Calculated properties

With HSE06 hybrid DFT, we obtain for Al on Ga's site next to Li on Ga's site in β-Ga2O3 (space group C2/m) (charge 0, spin 1, on the Ga site with 4 O at a mean 1.84 Å and the Ga site with 6 O at a mean 2.00 Å, about C1 symmetry, nucleus: Ga with 4 O at 1.81 to 1.90 Å, 4.69 Å from the atom with the most spin) (remark: the isotropic part lacks core polarization) an isotropic hyperfine parameter a(⁶⁹Ga) of -40.0 MHz and an axial hyperfine coupling constant b of ⁶⁹Ga (with A∥ = a + 2b) of 0.67 MHz.
Calculations on the reaction Sc(Me-amd)Cp2(g) + 1/2 Si2H6(g) → ScSi(s) + 5/2 CpH(g) + 3/2 HCN(g) + 11/4 H2(g) + 1/4 N2(g) (Me-amd: N,N'-dimethylacetamidinate) with CCSD(T) with measured sublimation enthalpies and rev-vdW-DF2's formation energy of the solid yield a reaction enthalpy at 298 K of 5.07 eV.
Calculations on Mg diffusion along the coincidence interface of Cu(111) with Ti-terminated TiN(111) (matched at 4:3 surface cells, rotated by 30°, TiN strained by -2.4% and -2.4%) with DFT (PBEsol) (remark: the same calculation in r2SCAN missed its lab check; an idealized interface) yield a solute segregation energy from the preferred site in bulk copper (negative for binding) of -0.02 eV.
With harmonic transition-state theory on RPBE//rev-vdW-DF2, we obtain for the reaction H2O* → OH* + H* on Ir(111) precovered with 1.9 (EtCp) per nm² (1.61 nm² cell) a log10 kf(200 °C) in s⁻¹ of 2.0, a log10 kf(300 °C) in s⁻¹ of 3.6, a log10 kf(400 °C) in s⁻¹ of 4.7, a common logarithm of the rate constant of the back reaction in s⁻¹ per site, at 300 °C and unit coverages of 5.2 and a decadic logarithm of the reactive sticking coefficient at 300 °C in the absence of blocking by the layer of -11.1.
Calculations on the aqueous cleavage of the Ge-Ge bond of GeH2(OH)-GeH3 (a cluster model of germanium) by HF with H3O⁺ (3 further explicit waters, etchant at 1 mol/L, its parts already together, direct path with no adduct) with B3LYP-D4/C-PCM (remark: this method missed its lab check; ωB97M-V's barriers for Ge and SiGe are far above those from measured etch rates) yield an increase in Gibbs energy at 25 °C across the pair of points setting the barrier in ωB97M-V of 162.8 kJ/mol.
Calculations on a parallel bilayer of MgBr2 on GaSe with its upper layer shifted 5/6 of the cell's long diagonal from AbbA AbC stacking (sites lettered bottom to top, anions in capitals, strained to a common lattice, AbbA BcA at 1/3) with r2SCAN+rVV10 (remark: not checked against measurements) yield a relative energy (AbbA BcA stacking taken as zero) of 35.34 meV per unit cell, a vdW gap d_vdW (atomic plane to atomic plane) of 3.684 Å and an electrostatic potential offset between vacuum plateaus (top minus bottom) of 58.5 mV.
Calculations on (Be, Si)-codoped w-GaN with Be on 8.33% and Si on 8.33% of cation sites (fully relaxed, one Ga40Be4Si4N48 SQS, uniform switching through the layered hexagonal (P6_3/mmc) structure) with DFT (PBEsol) (remark: the same calculation in r2SCAN+rVV10 missed its lab check; real films switch at far lower fields) yield a forward-switching intrinsic Ec, from the steepest gradient of the energy–polarization path of 36.3 MV/cm and an intrinsic Ec from the steepest slope of the path (backward) of 36.0 MV/cm.
Calculations on the added Hf atom (originally bonded to 6 F) carrying 4 H (the surface has 4 F fewer) on HfF4(100) with one added HfF4 unit (surface unit cell of 1.52 nm²) with r2SCAN+rVV10 yield a q_Bader(Hf) of 2.52 e, an overall QTAIM (Bader) charge of the ligands of -2.11 e, a Hf atom outward displacement of -0.48 Å, a minimum bond length of the Hf atom to the surface of 2.09 Å and a remaining back-bond count of the Hf atom to the surface of 2.
With PBEsol on r2SCAN geometries, we obtain for lithium interstitial in amorphous W4N (relaxation started from the biggest holes in the network, averaged over sites) (remark: the same calculation in r2SCAN missed its lab check; a learned potential made the glass; some hops don't start from their lowest state; single hops understate the barrier to diffusion) a lowest single-hop migration barrier of 1.46 eV and a solution energy at the saddle point of the lowest-barrier hop, relative to bulk Li of 1.58 eV.
Calculations on the La_{Zr}–Ta_{Hf} complex in ordered Hf0.5Zr0.5O2 (space group Pc) (polar orthorhombic phase, Hf and Zr in alternate (001) planes, charge -1, spin 1/2, about C1 symmetry, nucleus: Zr with 7 O at 2.04 to 2.26 Å, 3.45 Å from the atom with the most spin) with HSE06 hybrid DFT (remark: hardly checked against measurements for such a metal; the isotropic part is numerically unsure by about 3 MHz; the isotropic part lacks core polarization) yield an isotropic ⁹¹Zr HFCC of -6.87 MHz.
Calculations on the F_{N}–S_{N} complex in wurtzite GaN (space group P63mc) (spin magnetic moments of 1 and 0 μB in charge states +2 and +1, respectively) with HSE06 hybrid DFT (remark: one charge is never the lowest (negative U); the pair isn't bound at some charges) yield a transition level ε(2+/+) measured from the VBM of 1.56 eV and a transition level ε(2+/+) measured down from the CBM of 1.65 eV.
Calculations on CH3OH on Al/Cu-terminated η2-CuAl(001) (axis setting b < c < a) with rev-vdW-DF2 (remark: this method missed its lab check) yield a surface binding energy of the adsorbate, Eb (negative if bound) of -0.98 eV and a formation energy referenced to gas-phase CH4, H2O and H2 of 0.19 eV.
With PBEsol on HSE06 geometries, we obtain for the Ca_{Al}–F_{O} complex in α-Al2O3 (charge -1, spin 1/2, about C1 symmetry, nucleus: Ca with 5 O at 2.08 to 2.36 Å and 1 F at 2.09 Å, part of the defect, 3.23 Å from the atom with the most spin) (remark: this charge is never the stable one) a ⁴³Ca quadrupolar coupling constant CQ of -5.53 MHz and an atomic spin population (Voronoi partitioning) of 0.113 electrons.
With a mean-field microkinetic model on optB88-vdW//rev-vdW-DF2 (worse than guessing on published processes), we obtain for thermal ALD of Rh on Rh(100) from [RhCl(PF3)2]2, then N2H4 (doses: 10 Pa for 2 s then 100 Pa for 10 s, with 5 s purges) (remark: this model missed its lab check) an ALD window lower temperature limit, 50–400 °C scan of 50 °C and an upper edge of the ALD window within the scanned range of 50 to 400 °C of 350 °C.
Calculations on vacancy-assisted diffusion of substitutional In on Zr sites in rock salt ZrN (path: the lowest for long-range travel) with r2SCAN meta-GGA (remark: a rival form or path lies close; not checked against measurements) yield a ΔVm (> 0 if the migration barrier rises under compression) of 8.0 Å³, a dE_m/dε for in-plane biaxial strain, (001) plane (ε > 0 in tension, min. over orientations) of -270 meV/%, a highest slope of migration energy vs. tensile biaxial strain in the (001) plane among hop orientations of -174 meV/%, a lower limit over orientations of the slope of hopping barrier versus tensile strain, uniaxial loading along [100] of -111 meV/% and an upper limit over orientations of the slope of hopping barrier versus tensile strain, uniaxial loading along [100] of -32 meV/%.
Calculations on the La_{Hf}–P_{Si} complex in zircon-type HfSiO4 (most stable configuration of each charge state) with HSE06 hybrid DFT (remark: not checked against measurements) yield a change in charged-state formation energy at EF = VBM, q = -2, hydrostatic ΔV/V = -1.5% of 498 meV, a change in charged-state formation energy at EF = VBM, q = -2, hydrostatic ΔV/V = +1.5% of -502 meV, a formation energy at -2% (001) biaxial strain relative to the unstrained crystal, charge state -2, Fermi level at the valence band maximum of 755 meV, a formation energy at +2% (001) biaxial strain relative to the unstrained crystal, charge state -2, Fermi level at the valence band maximum of -726 meV, a formation energy at -1% strain under [100] uniaxial stress relative to the unstrained crystal, charge state -2, energetically most favourable orientation, Fermi level at the valence band maximum of 177 meV and a formation energy at +1% strain under [100] uniaxial stress relative to the unstrained crystal, charge state -2, energetically most favourable orientation, Fermi level at the valence band maximum of -181 meV.
Calculations on the recoil ejection of Cl from the surface of initially clean Cu(110) with 11.2 Cl atoms added per nm² (single trajectory, topmost Cl bonded to 2 Cu atoms of the slab and given 4.817 eV of kinetic energy along the outward normal, 0.72 nm² supercell, T = 0 K) with r2SCAN molecular dynamics yield a normal component of the Cl kinetic energy after 10.17 fs of 4.33 eV, a normal component of the Cl kinetic energy after 21.81 fs of 3.39 eV, a normal component of the Cl kinetic energy after 34.98 fs of 2.53 eV, a normal component of the Cl kinetic energy after 49.89 fs of 1.89 eV, a normal component of the Cl kinetic energy after 66.52 fs of 1.45 eV and a normal component of the Cl kinetic energy after 84.66 fs of 1.20 eV.
Calculations on a free-standing (-111) film of 6 cation layers cut from monoclinic (P21/c) HfO2 (with 2 H2O taken up on each face, doped with 2 N for O and 1 O vacancy per 44 Å² cell, dopants in the middle layers) with r2SCAN+rVV10 (remark: not checked against measurements) yield an average bond-vector change from doping in the 1-from-surface cation layer, both-face mean of 0.03 Å, an average bond-vector change from doping in the 2-from-surface cation layer, both-face mean of 0.08 Å and an average bond-vector change from doping in the 3-from-surface cation layer, both-face mean of 0.23 Å.
Calculations on an O atom (bonded to 1 In and 2 Ga; 3.69 Å from the defect) at interstitial H (charge -1; as a hydroxyl; nearest metals Ga at 2.3 Å, Ga at 2.4 Å, Ga at 2.6 Å, Ga at 3.0 Å and In at 3.3 Å) in In-Ga-O in the amorphous phase (In:Ga at. ratio 1:2) with LAK on r2SCAN geometries (remark: such values missed their lab check; a learned potential made the glass; metals trap two of the electrons, and in HSE06 such forms are almost never as stable as charge +1) yield a C_Q(¹⁷O) of 4.48 MHz.
With HSE06 hybrid DFT, we obtain for the H_{i} defect in C-type Y2O3 (spin magnetic moments of 0 and 1 μB in charge states +1 and 0, respectively) (remark: one charge is never the lowest (negative U); such values missed their lab check) a lattice relaxation energy in charge state +1, starting from the relaxed structure of charge state 0 of 1.36 eV, an electron–phonon coupling strength (Huang–Rhys factor) in charge state +1, from the geometry of charge state 0 of 36, an effective mode energy in charge state +1, one-dimensional +1/0 configuration coordinate of 33 meV and an effective mode energy in charge state 0, one-dimensional +1/0 configuration coordinate of 33 meV.
With r2SCAN molecular dynamics, we obtain for the recoil ejection of Si from the surface of reconstructed β-Si3N4(0001) without any termination (Si atom 0.61 Å below the topmost atom, with 4 Si-N bonds to the surface, 19.68 eV recoil along the outward surface normal, 1.50 nm² cell, 0 K, single trajectory) a restoring force on Si at 43.07 fs of 2.60 eV/Å, a restoring force on Si at 53.1 fs of 2.26 eV/Å, a restoring force on Si at 66.2 fs of 1.78 eV/Å, a restoring force on Si at 80.64 fs of 1.04 eV/Å and a restoring force on Si at 100.58 fs of 0.32 eV/Å.
Calculations on beryllium-doped wurtzite ZnO (8.33% of cation sites) ((0001) film, equibiaxial strain +3%, one SQS realization, cell contents Zn44Be4O48) with DFT-LDA (remark: not checked against measurements) yield a lattice parameter a of 3.236 Å and a c-axis length of 4.924 Å.
Calculations on the gas-phase dissociative ionization e⁻ + GaMe3(thf) → GaMe3⁺ + THF + 2 e⁻ (thf: tetrahydrofuran) with B2GP-PLYP-D3(BJ)//ωB97X-D3(BJ) (remark: not checked against measurements) yield a thermodynamic energy threshold E_thr at 0 K of 9.20 eV.
Calculations on a single Pt atom adsorbed on Mo(100) with transition-state theory on RPBE with PBEsol's prefactor (remark: the same calculation in r2SCAN+rVV10 missed its lab check on barriers) yield a single-path hopping rate in the second most favorable direction at 25 °C of 1.1 s⁻¹, a single-path hopping rate in the second most favorable direction at 100 °C of 330 s⁻¹, a single-path hopping rate in the second most favorable direction at 250 °C of 210000 s⁻¹ and a single-path hopping rate in the second most favorable direction at 400 °C of 7.7e+06 s⁻¹.